DFT results

Formula & Space group & Method & Real part of the relative permittivity at 633 nm & ε2 at 633 nm \\
\hline
La3Ni2Rh7 & No. 166 & DFT (r2SCAN) & -8.7 & 26 \\
Hf5Si3 & No. 140 & DFT (r2SCAN) & 5.6 & 16 \\
YRh4P2 & No. 136 & DFT (r2SCAN) & -5.7 & 28 \\
Cu3Al & No. 139 & DFT (r2SCAN) & -11 & 2.9 \\